| compound | system | functional | remark | surface reaction barrier from the adsorbed reactant, E_act [eV] | energy of the transition state above the separated reactants [eV] | energetic span δE, max(Ej − Ei) with state j after state i [eV] |
|---|---|---|---|---|---|---|
| bare α-quartz SiO2(0001), closed by siloxane bridges | reaction Sn(NMe2)4 → Sn(NMe2)3* + NMe2* (dissociative adsorption), 1.44 nm² cell | ωB97M-V//r²SCAN+rVV10 | r2SCAN+rVV10 missed its lab check on barriers; may be largely strain | 3.30 | 2.54 | 3.30 |